In the lab, LaNb3O9 (perovskite) shows a band gap of 3.22 eV. Calculations on LaNb3O9 in C2/m with GGA-PBEsol yield a calculated VBM–CBM gap of 1.99 eV.
Calculations on Ti5B6 in Cmmm with r²SCAN yield an E_f of -0.95 eV/atom.
Calculations on Zr3O2 in R-3c with r²SCAN yield an E_f of -2.29 eV/atom.
Calculations on MgCo8CdB8 in Pmmn with r²SCAN yield an E_f of -0.23 eV/atom.
Experimentally, Si3N4 (amorphous) has a band gap of 5.0 eV (298 K). With r²SCAN, we obtain for Si3N4 in C2/m a calculated VBM–CBM gap of 3.89 eV.
Calculations on CuPt-type In0.5Ga0.5P (carriers: electrons) with a thermal average over PBEsol's bands (fitted to HSE06's) yield an n-type conductivity effective mass from HSE06 bands of 0.133 m_0.
With r2SCAN+rVV10, we obtain for CuAu-I-type GaSb0.5As0.5 a mass density of 5.49 g/cm^3, a signed distance to the hull of all other phases (positive above) of 35 meV atom⁻¹ and an atomisation energy per atom of 3.26 eV/atom.
With r²SCAN, we obtain for the neutral Pt vacancy (VPt) in NP-LaPtSn a M_tot(with vacancy) − M_tot(pristine) of 0.00 μ_B.
Calculations on a (10-10) slab of AcAt3 in P6_3/m with r2SCAN+rVV10 yield a surface energy σ of 0.17 J/m^2.
Calculations on a (0001) slab of W2Ni3Si in R-3m (slab: large) with r²SCAN yield an E_ads(N) from r2SCAN of -1.03 eV.
Calculations on a (11-21) slab of Fe6Si2P in P-62m (slab: large) with r²SCAN yield an E_ads(F) from r2SCAN of -1.23 eV.
With r²SCAN, we obtain for a neutral Zn vacancy in Sc4Ag3Zn3 in P4/mmm a M_tot(with vacancy) − M_tot(pristine) of 0.00 μ_B.